First-principles data

Within HSE06 hybrid DFT, a Ge$_{Ga}$-Li$_{Ga}$ pair in GaN (charge +1, spin 1, about C1 symmetry, nucleus: Ga with 4 N at 1.93 to 1.95 Å, 1.95 Å from the atom with the most spin) (remark: the isotropic part lacks core polarization) is found to have a smallest-magnitude principal value of the ⁶⁹Ga hyperfine tensor of -49.0 MHz, a middle principal value of A(⁶⁹Ga) by magnitude of -50.3 MHz and a principal value of A(⁶⁹Ga) with the greatest magnitude of -51.6 MHz.